Calculated properties

Compound, Case, Theory, Remark, Result
Rh(EtCp)(chd) adsorbed on Rh(111) precovered with 5.7 NH per nm², "1.57 nm² cell, chd: 1,3-cyclohexadiene", rev-vdW-DF2, -, net QTAIM charge on the adsorbate -0.05 e; change in work function due to adsorption 0.03 eV; highest adsorbate normal-mode frequency (harmonic approximation) 3145 cm-1
gaseous AlMe2Ph, name: dimethyl(phenyl)aluminium, G0W0@ωB97X-D3(BJ)//ωB97X-D3(BJ), not checked against measurements, "binding energy of occupied level 14 counted down from the HOMO, degenerate levels counted once 21.8 eV; binding energy of occupied level 15 counted down from the HOMO, degenerate levels counted once 23.2 eV; binding energy of occupied level 16 counted down from the HOMO, degenerate levels counted once 26.1 eV"
a-InGaO (In:Ga = 1:5), "O atom (bonded to 3 Ga; 3.19 Å from the defect) at an O vacancy holding two H (charge +2; as one H on metal and a hydroxyl; the missing O was bonded to 3 Ga; nearest metals Ga at 1.8 Å, Ga at 2.1 Å, Ga at 2.1 Å, Ga at 3.1 Å and Ga at 3.6 Å)", r²SCAN, such values missed their lab check; a learned potential made the glass, ¹⁷O QCC (C_Q) 5.72 MHz; η_Q 0.07
hydroxylated α-Al₂O₃(0001) (15.3 bridging OH/nm²), "band of the O-H stretch of hydrogen-bonded OH bonded to two Al (the higher in wavenumber of 2 such; one mode per cell) at the reacting site before the step O-H* + O-HfCl3* → (O)2HfCl2* + HCl (earlier: HfCl4 binds at O-H and loses Cl as HCl), 1.4 nm² surface cell", PBEsol, "not checked against measurements; rough, from few k-points", sum of the two in-plane components of the infrared intensity per cell 260 km/mol
Si, "Al interstitial defect (Alᵢ), net charge +2, 1 unpaired e⁻, 1E20 defects/cc, free-carrier scattering omitted", HSE06 (partly with r²SCAN force constants) + T-matrix and Boltzmann transport, the same calculation in r2SCAN missed its lab check on dopants that give free carriers; leaves out scattering by the defect's spin or reorientation, "lattice thermal conductivity (T = 300 K, boundary mean free path Λ_b = 20 nm) 14.0 W/(m·K); lattice thermal conductivity (T = 300 K, boundary mean free path Λ_b = 100 nm) 29.2 W/(m·K); lattice thermal conductivity (T = 300 K, boundary mean free path Λ_b = 1000 nm) 54.2 W/(m·K)"
bcc Mo Σ5 (310)[001] symmetrical tilt grain boundary with Ar impurity, one impurity atom per 0.78 nm², r²SCAN, this method missed its lab check, min E_seg vs. substitutional solute in bulk Mo (E_seg < 0: segregation favored) -1.83 eV
amorphous Si₃N₄ with surface concentrations [F] = 4.3 nm⁻² and [NH] = 4.3 nm⁻², "etch step (*N)SiF3 + HF(g) + H2O(g) → *NH + H2O(g) + SiF4(g) (HF breaking the last Si-N back bond, with H2O as the proton's relay; once the site has reacted with 2 HF), at the Si atom initially coordinated to three F at 1.57, 1.57 and 1.58 Å and one N at 1.68 Å, breaking the 1.68 Å bond, 1.16 nm² supercell", RPBE//r²SCAN+rVV10, "not checked against measurements; one patch of a glass that a learned potential made; one site of one small amorphous model; the reference surface relaxed to a lower form; the surface is metastable, as it has a lower form", coadsorption energy E_coads of both reactant molecules (negative = bound) -0.50 eV
gaseous NbO2Cl, name: chlorodioxoniobium, binary-encounter-Bethe (BEB) theory on Hartree-Fock orbitals with an ωB97M-V threshold, not checked against measurements, electron-impact total ionization cross section (TICS) at 12 eV 0.0693 Å²; electron-impact total ionization cross section (TICS) at 15 eV 0.744 Å²; electron-impact total ionization cross section (TICS) at 20 eV 2.87 Å²
low-cristobalite SiO₂(101) carrying 4.9 single (Q³) SiOH groups per 100 Å², "reaction Ge-O-H* + Sn(NMe2)4 → Ge-O-Sn(NMe2)3* + HNMe2 (next cycle's ligand exchange; following O-H* + GeCl4 → O-GeCl3* + HCl and then O-GeCl3* + H2O → O-GeCl2(OH)* + HCl and then O-GeCl2(OH)* + H2O → O-GeCl(OH)2* + HCl and then O-GeCl(OH)2* + H2O → O-Ge(OH)3* + HCl; the grafted Ge is bonded to one O of the surface), cell area 1.63 nm²", transition-state theory on r²SCAN+rVV10, this method missed its lab check on barriers; a lower path may exist, log10 of the rate constant (s⁻¹) for reaction from the adsorbed state at 100 °C 8.4; log10 of the rate constant (s⁻¹) for reaction from the adsorbed state at 200 °C 9.3; log10 of the rate constant (s⁻¹) for reaction from the adsorbed state at 300 °C 9.9; log10 of the rate constant (s⁻¹) for reaction from the adsorbed state at 400 °C 10.3
reaction Ni(CH2CHCH2)(Cp)* → Ni(cyclo[CCHCHCHCH])(CH2CHCH2)* + H* on Ni/Si-terminated NiSi(111) precovered with 3.5 CH3 per nm², supercell area of 1.16 nm², harmonic transition-state theory on optB88-vdW//rev-vdW-DF2, "the same calculation in rev-vdW-DF2 missed its lab check on clean surfaces' barriers; the layer rearranges into a higher form than its reference, and a lower one may exist; the barrier may be far too high, as the path may not begin at the reactant's lowest pose; may be too fast, as any rise to the separated fragments isn't counted", base-10 logarithm of the forward reaction rate constant in s⁻¹ at 200 °C 1.2; base-10 logarithm of the forward reaction rate constant in s⁻¹ at 300 °C 3.3; base-10 logarithm of the forward reaction rate constant in s⁻¹ at 400 °C 4.7
decomposition of CH₃CH₂CH₂C* into CH₃CH₂CHC* and H* over Si/Ti-terminated TiSi₂(131) in the C54 phase (lattice constants ordered a < b < c), -, harmonic transition-state theory on optB88-vdW//rev-vdW-DF2, the same calculation in rev-vdW-DF2 missed its lab check on barriers, base-10 logarithm of the forward reaction rate constant in s⁻¹ at 200 °C 6.9; base-10 logarithm of the forward reaction rate constant in s⁻¹ at 300 °C 8.2; base-10 logarithm of the forward reaction rate constant in s⁻¹ at 400 °C 9.0; base-10 logarithm of the per-site reverse rate constant in s⁻¹ at 300 °C and unit coverages 8.6
anatase polymorph of TiO₂ with 2 O-site vacancies and substitution of 4 Ti by Al per 16 formula units, "space group P-1, lowest-energy configuration sampled, fully relaxed at zero pressure, a ≤ b in the parent anatase frame", r²SCAN+rVV10, this method missed its lab check; a lower form of the anatase cell exists, soft-mode fraction of the ionic dielectric constant along c 0.18
gas-phase reaction [B(SiH3)3]2 → 2 B(SiH3)3, -, a collision-limit estimate on PBE0-D3(BJ), not checked against measurements, log10 of an upper bound on the high-pressure rate constant in s⁻¹ at 200 °C -7.9; log10 of an upper bound on the high-pressure rate constant in s⁻¹ at 300 °C -3.1; log10 of an upper bound on the high-pressure rate constant in s⁻¹ at 400 °C 0.3
clean GaP(110), "reaction As(CH3)3(g) → As(CH3)2* + CH3* (dissociative adsorption; As(CH3)2 goes to the P atom and CH3 to the Ga atom) at two bonded surface atoms (bare Ga and bare P), 1.25 nm² cell", r²SCAN+rVV10, charges from the smooth valence density, "q_Bader of the atoms that came from the gas, at the transition state 0.05 e; total Bader charge of the incoming gas-phase atoms with the products adsorbed -0.18 e"
a-InZnO (In:Zn = 2:1), "O atom (bonded to 4 In; 3.25 Å from the defect) at an O vacancy (charge 0; the missing O was bonded to 2 In and 1 Zn; nearest metals In at 1.5 Å, In at 1.9 Å, Zn at 2.1 Å, Zn at 3.6 Å and In at 3.6 Å)", r²SCAN, such values missed their lab check; a learned potential made the glass; includes a lasting rearrangement of the glass, ¹⁷O QCC (C_Q) 2.26 MHz; η_Q 0.73
GaN(0001) with F:Ga(top) = 3:4 after 1.0 HF per nm² have adsorbed, 1.05 nm² supercell, r²SCAN+rVV10, the polar slab has an unscreened field, "pre-modification mean Bader charge of surface Ga that becomes bonded to 1 added F 1.79 e; final-state mean Bader charge of surface gallium bonded to 1 added F 1.84 e; average intact back-bond distance to F and N prior to modification, for surface Ga subsequently coordinated by 1 added F 1.943 angstrom; bond distance averaged over the intact back bonds from surface Ga carrying 1 added F to its F and N neighbors, after modification 1.977 angstrom"